Simulation summary

[r²SCAN] InGaZnO4 (amorphous, low density, 4.75 g/cm³), O atom (bonded to 2 Ga and 1 Zn; 2.08 Å from the defect) at an O vacancy holding two H (charge +2; as one H on metal and a hydroxyl; the missing O was bonded to 2 In, 1 Ga and 1 Zn; nearest metals Ga at 1.9 Å, In at 2.2 Å, In at 2.6 Å, Zn at 2.6 Å and Zn at 3.5 Å) (remark: not checked against measurements; a learned potential made the glass; without the cell's charged background, about 0.2 eV higher per unit of positive charge; with the core hole its sign may differ): initial-state ΔBE(O 1s) vs. the O mean in the defect-free film = 0.51 eV, change in the atom's initial-state O 1s binding energy on introducing the defect = 0.38 eV
[r²SCAN] amorphous indium gallium zinc oxide with an atomic ratio of In:Ga:Zn = 1:1:2, O atom (bonded to 2 In and 2 Zn; 3.57 Å from the defect) at an O vacancy holding one H (charge +1; as H on metal; the missing O was bonded to 2 In and 2 Zn; nearest metals Zn at 1.8 Å, In at 2.1 Å, In at 2.3 Å, Zn at 2.5 Å and In at 3.1 Å) (remark: not checked against measurements; a learned potential made the glass; without the cell's charged background, about 0.2 eV higher per unit of positive charge; with the core hole its sign may differ): initial-state ΔBE(O 1s) vs. the O mean in the defect-free film = -0.19 eV, change in the atom's initial-state O 1s binding energy on introducing the defect = -0.01 eV
[r²SCAN] amorphous indium gallium zinc oxide with an atomic ratio of In:Ga:Zn = 2:2:1, O atom (bonded to 1 In, 2 Ga and 1 Zn; 3.31 Å from the defect) at interstitial H (charge -1; as a hydroxyl; nearest metals Ga at 2.3 Å, In at 2.4 Å, In at 2.4 Å, Zn at 2.5 Å and Ga at 2.5 Å) (remark: not checked against measurements; a learned potential made the glass; it may ionize in a larger cell; metals trap two of the electrons, and in HSE06 such forms are almost never as stable as charge +1; without the cell's charged background, about 0.2 eV higher per unit of positive charge; with the core hole its sign may differ): initial-state ΔBE(O 1s) vs. the O mean in the defect-free film = 0.14 eV, change in the atom's initial-state O 1s binding energy on introducing the defect = -0.06 eV
[r²SCAN] amorphous indium gallium zinc oxide with an atomic ratio of In:Ga:Zn = 3:1:2, O atom (bonded to 3 In and 1 Zn; 2.91 Å from the defect) at interstitial H (charge -1; as H on metal; nearest metals Zn at 1.8 Å, In at 1.9 Å, In at 2.8 Å, Zn at 3.1 Å and Ga at 3.3 Å) (remark: not checked against measurements; a learned potential made the glass; usually not the lowest form at this charge; without the cell's charged background, about 0.2 eV higher per unit of positive charge; with the core hole its sign may differ): initial-state ΔBE(O 1s) vs. the O mean in the defect-free film = -0.28 eV, change in the atom's initial-state O 1s binding energy on introducing the defect = -0.22 eV
[r²SCAN] a-In-Ga-O (cation ratio In:Ga = 1:1), O atom (bonded to 1 In and 2 Ga; 2.74 Å from the defect) (the higher in shift of 2 such) at an O vacancy (charge 0; the missing O was bonded to 1 In and 2 Ga; nearest metals Ga at 1.5 Å, Ga at 1.6 Å, In at 2.3 Å, In at 3.5 Å and Ga at 3.6 Å) (remark: not checked against measurements; a learned potential made the glass; includes a lasting rearrangement of the glass; with the core hole its sign may differ): initial-state ΔBE(O 1s) vs. the O mean in the defect-free film = 0.44 eV, change in the atom's initial-state O 1s binding energy on introducing the defect = -0.01 eV
[r²SCAN] amorphous indium gallium zinc oxide with an atomic ratio of In:Ga:Zn = 2:1:1, O atom (bonded to 2 In and 1 Ga; 2.67 Å from the defect) at interstitial H (charge +1; as a hydroxyl; nearest metals In at 2.5 Å, Ga at 2.7 Å, In at 2.7 Å, In at 2.8 Å and In at 3.1 Å) (remark: not checked against measurements; a learned potential made the glass; without the cell's charged background, about 0.2 eV higher per unit of positive charge; with the core hole its sign may differ): initial-state ΔBE(O 1s) vs. the O mean in the defect-free film = -0.25 eV, change in the atom's initial-state O 1s binding energy on introducing the defect = 0.04 eV
[r²SCAN] a-In-Zn-O (cation ratio In:Zn = 1:3), O atom (neighbours Zn at 1.84 Å (which has 3 O), Zn at 2.01 Å (4 O), Zn at 2.08 Å (4 O), Zn at 2.35 Å (5 O); 3.54 Å from the defect) at an O vacancy (charge +2; the missing O was bonded to 1 In and 3 Zn; nearest metals In at 2.1 Å, Zn at 2.3 Å, Zn at 2.7 Å, Zn at 3.1 Å and Zn at 3.2 Å) (remark: not checked against measurements; a learned potential made the glass; without the cell's charged background, about 0.2 eV higher per unit of positive charge; with the core hole its sign may differ): initial-state ΔBE(O 1s) vs. the O mean in the defect-free film = 0.23 eV, change in the atom's initial-state O 1s binding energy on introducing the defect = 0.86 eV
[r²SCAN] amorphous indium gallium zinc oxide with an atomic ratio of In:Ga:Zn = 4:2:3, O atom (bonded to 2 In and 1 Zn; 3.66 Å from the defect) at an O vacancy (charge +2; the missing O was bonded to 3 In and 1 Ga; nearest metals In at 2.0 Å, In at 2.4 Å, In at 2.7 Å, Ga at 2.9 Å and In at 3.2 Å) (remark: not checked against measurements; a learned potential made the glass; without the cell's charged background, about 0.2 eV higher per unit of positive charge; with the core hole its sign may differ): initial-state ΔBE(O 1s) vs. the O mean in the defect-free film = -0.09 eV, change in the atom's initial-state O 1s binding energy on introducing the defect = 0.33 eV
[r²SCAN] amorphous indium gallium zinc oxide with an atomic ratio of In:Ga:Zn = 2:1:2, O atom (bonded to 1 Ga and 3 Zn; 3.83 Å from the defect) at interstitial H (charge +1; as a hydroxyl; nearest metals Ga at 2.3 Å, Ga at 2.3 Å, Zn at 2.7 Å, In at 2.8 Å and Zn at 3.0 Å) (remark: not checked against measurements; a learned potential made the glass; without the cell's charged background, about 0.2 eV higher per unit of positive charge; with the core hole its sign may differ): initial-state ΔBE(O 1s) vs. the O mean in the defect-free film = -0.06 eV, change in the atom's initial-state O 1s binding energy on introducing the defect = 0.10 eV
[r²SCAN] amorphous In-Ga-Zn oxide (In:Ga:Zn = 3:1:1), O atom (bonded to 3 In and 1 Ga; 2.88 Å from the defect) at interstitial H (charge +1; as a hydroxyl; nearest metals In at 2.4 Å, In at 2.5 Å, In at 2.6 Å, Ga at 3.1 Å and In at 3.1 Å) (remark: not checked against measurements; a learned potential made the glass; without the cell's charged background, about 0.2 eV higher per unit of positive charge; with the core hole its sign may differ): initial-state ΔBE(O 1s) vs. the O mean in the defect-free film = 0.50 eV, change in the atom's initial-state O 1s binding energy on introducing the defect = 0.09 eV
[r²SCAN] amorphous In-Ga-Zn oxide (In:Ga:Zn = 1:3:2), O atom (bonded to 1 In and 2 Ga; 2.45 Å from the defect) at an O vacancy holding one H (charge -1; as H on metal; the missing O was bonded to 2 In and 1 Ga; nearest metals Ga at 1.8 Å, In at 1.8 Å, In at 2.0 Å, Ga at 3.2 Å and Ga at 3.2 Å) (remark: not checked against measurements; a learned potential made the glass; it may ionize in a larger cell; metals trap two of the electrons, and in HSE06 such forms are almost never as stable as charge +1; without the cell's charged background, about 0.2 eV higher per unit of positive charge; with the core hole its sign may differ): initial-state ΔBE(O 1s) vs. the O mean in the defect-free film = 0.29 eV, change in the atom's initial-state O 1s binding energy on introducing the defect = 0.23 eV
[r²SCAN] amorphous indium gallium zinc oxide with an atomic ratio of In:Ga:Zn = 1:2:1, O atom (bonded to 1 In and 2 Ga; 2.49 Å from the defect) at interstitial H (charge -1; as a hydroxyl; nearest metals Zn at 2.3 Å, Ga at 2.4 Å, Zn at 2.9 Å, In at 2.9 Å and Ga at 3.0 Å) (remark: not checked against measurements; a learned potential made the glass; metals trap two of the electrons, and in HSE06 such forms are almost never as stable as charge +1; includes a lasting rearrangement of the glass; without the cell's charged background, about 0.2 eV higher per unit of positive charge; with the core hole its sign may differ): initial-state ΔBE(O 1s) vs. the O mean in the defect-free film = -0.22 eV, change in the atom's initial-state O 1s binding energy on introducing the defect = -0.24 eV